At the transition-state theory on HSE06-D3(BJ)//r²SCAN+rVV10 level, the reaction O-[C6H15Si]* + Ru(EtCp)2 → O-Ru(EtCp)* + [C6H15Si]EtCp (Ru(EtCp)2 = bis(ethylcyclopentadienyl)ruthenium) at a full inhibitor layer of butyl(dimethylamino)dimethylsilane (bound by SiMe2(nBu)(NMe2) + H* → SiC6H15* + C2H7N; 0.7 per nm²) on methylated amorphous SiO2 (a model of SiOCH), with 2.8 Si-CH3 and 1.4 OH per nm² (1.45 nm² cell, gas at 10 Pa) (remark: not checked against measurements; a higher saddle may lie on the way; from a constrained structure, not a true saddle; one patch of a glass that a learned potential made; the slab may have a lower form; with estimated vibrations) shows a log10 of the forward rate constant from the adsorbed state (s⁻¹) at 250 °C of -24.7.

At the transition-state theory on rev-vdW-DF2//r²SCAN+rVV10 level, the reaction [C4H7O]* + Hf(OtBu)4 → OtBu* + [C4H7O]Hf(OtBu)3* (Hf(OtBu)4 = tetrakis(tert-butoxo)hafnium) at a full inhibitor layer of butanal (bound by butanal → C4H7O* + ½ H2; 3.8 per nm²), less one molecule per cell, on Ru (0001), bare (1.57 nm² cell, gas at 10 Pa) (remark: not checked against measurements; with estimated vibrations) shows a log10 of the forward rate constant from the adsorbed state (s⁻¹) at 250 °C of -11.7.

At the transition-state theory on ωB97M-V//r²SCAN+rVV10 level, the reaction O-H* + Hf(NMe2)4 → O-Hf(NMe2)3* + HNMe2 (Hf(NMe2)4 = tetrakis(dimethylamido)hafnium) at a full inhibitor layer of hexanethiol (bound by HexSH + OH* → C6H13S* + H2O; 4.2 per nm²) on non-crystalline HfO2 with 6.7 surface OH groups per square nanometer (1.19 nm² cell, gas at 10 Pa) (remark: not checked against measurements; a higher saddle may lie on the way; from a constrained structure, not a true saddle; one patch of a glass that a learned potential made; the top may be a constrained point on the way into the layer; with estimated vibrations) shows a log10 of the forward rate constant from the adsorbed state (s⁻¹) at 250 °C of -16.5.

At the transition-state theory on rev-vdW-DF2//r²SCAN+rVV10 level, the reaction [CH3O3S]* + HfCp(NMe2)3 → NMe2* + [CH3O3S]Hf(C5H5)(NMe2)2* (HfCp(NMe2)3 = (cyclopentadienyl)tris(dimethylamido)hafnium) at a full inhibitor layer of methanesulfonic acid (bound by MeSO3H → CH3SO3* + ½ H2; 6.1 per nm²) on bare W(110) (1.48 nm² cell, gas at 10 Pa) (remark: not checked against measurements; from a constrained structure, not a true saddle; with estimated vibrations) shows a log10 of the forward rate constant from the adsorbed state (s⁻¹) at 250 °C of -81.9.